## HfO2(-111) (monoclinic, hydroxylated, 2.3 terminal OH + 2.3 bridging OH + 2.3 H2O per nm²), C atom (bonded to 3 H and N; one of 8 alike) of intact adsorbed Hf(NMe2)4, adsorbed at an areal density of 0.76/nm²
r2SCAN on r2SCAN+rVV10 geometries results
remark: at best metastable, as a reacted form is lower; a bond of the surface opens
atoms-in-molecules (AIM) charge on C in the ground state: 0.32 e
Q_Bader of C (final state, incl. core-hole charge): -0.77 e
core-hole-induced increase in the adsorbate's Bader electron count (overestimates CT): 0.09
full span of initial-state C 1s XPS shifts within the set of like atoms (highest − lowest): 0.53 eV

## 4H-SiC, Pd_{Si}, 4H polytype, charge +2, on the Si site with 4 C at 1.89 to 1.90 Å, atom: C with 3 Si at 1.90 Å and 1 Pd at 2.02 Å, 2.0 Å from the defect
r2SCAN meta-GGA results
QTAIM atomic charge of C in the ground state: -1.98 e
defect-induced change in the Bader charge on carbon: 0.75 e

## pristine β-Si3N4(0001), C atom (in CHF; bonded to H and F, and to N of the surface) of reacted CHF3 (split into CHF (on N) and 2 × F (on Si)), adsorbed at an areal density of 0.67/nm²
r2SCAN on r2SCAN+rVV10 geometries results
remark: the surface is metastable, as it has a lower form; other products may be lower; less sure, as electrons probably drifted into a level that the hole pulls down
Q_Bader of C (final state, incl. core-hole charge): 0.18 e
core-hole-induced increase in the adsorbate's Bader electron count (overestimates CT): 1.54

## hydroxylated monoclinic ZrO2(-111) surface (4.5 bridging OH/nm²), C atom (in C12H29N3Ta; bonded to 2 H, N and C; one of 4 alike) of the adsorbed product of the step O-H* + Ta(NtBu)(NEt2)3 → O-Ta(NtBu)(NEt2)2* + HNEt2, adsorbed at an areal density of 0.75/nm²
r2SCAN on r2SCAN+rVV10 geometries results
remark: the product may have lower forms
atoms-in-molecules (AIM) charge on C in the ground state: 0.37 e
Q_Bader of C (final state, incl. core-hole charge): -0.76 e
core-hole-induced increase in the adsorbate's Bader electron count (overestimates CT): 0.15
full span of initial-state C 1s XPS shifts within the set of like atoms (highest − lowest): 0.32 eV

## (101) surface of α-cristobalite SiO2 with a single-silanol density of 4.9 nm⁻², C atom (in C2H7NSSb; bonded to 3 H and N; one of 2 alike) of the adsorbed product of the step O-Sb(NMe2)2* + H2S → O-Sb(NMe2)(SH)* + HNMe2 (earlier: Sb(NMe2)3 binds at O-H and loses NMe2 as HNMe2), adsorbed at an areal density of 0.61/nm²
r2SCAN on r2SCAN+rVV10 geometries results
remark: the product may have lower forms; less sure, as electrons probably drifted into a level that the hole pulls down
Q_Bader of C (final state, incl. core-hole charge): -0.77 e
core-hole-induced increase in the adsorbate's Bader electron count (overestimates CT): 0.09

## hydroxylated α-Al2O3(0001), with 15.3 bridging OH per nm², C atom (in a molecule with no bond to the surface; bonded to 3 H and O) of intact adsorbed SiMe3(OMe), coverage 0.73 per nm²
r2SCAN on r2SCAN+rVV10 geometries results
atoms-in-molecules (AIM) charge on C in the ground state: 0.49 e
Q_Bader of C (final state, incl. core-hole charge): -0.58 e
core-hole-induced increase in the adsorbate's Bader electron count (overestimates CT): 0.07

## Ru(0001) with one hcp-bound O atom per four top-layer Ru atoms (2×2 periodicity), C atom (in C13H17HfO; bonded to H, 2 C and Hf; one of 8 alike) of reacted Hf(MeCp)2Me(OMe) (split into C13H17HfO (on O) and CH3 (on Ru)), adsorbed at an areal density of 0.57/nm²
r2SCAN on r2SCAN+rVV10 geometries results
remark: other products may be lower; a charge-transfer final state, so the main line may lie higher
Q_Bader of C (final state, incl. core-hole charge): -1.31 e
core-hole-induced increase in the adsorbate's Bader electron count (overestimates CT): 0.44

## orthorhombic TiSi2 in Cmcm, C_{i}, a further low-energy position, C adjacent to 3 Si and 2 Ti, 1.77 Å off the closest undisplaced Ti site
r2SCAN meta-GGA results
C Bader charge: -2.54 e
C Bader volume: 12.7 Å^3

## H-terminated Si0.5Ge0.5(100)-(2×1) (one H per dimer atom), C atom (in C5H5Mg; bonded to H, 2 C and Mg; one of 5 alike) of the adsorbed product of the step Si-H* + MgCp2 → Si-Mg(C5H5)* + CpH, adsorbed at an areal density of 0.82/nm²
r2SCAN on r2SCAN+rVV10 geometries results
remark: one random arrangement of the alloy; the product may have lower forms
atoms-in-molecules (AIM) charge on C in the ground state: -0.29 e
Q_Bader of C (final state, incl. core-hole charge): -1.30 e
core-hole-induced increase in the adsorbate's Bader electron count (overestimates CT): 0.18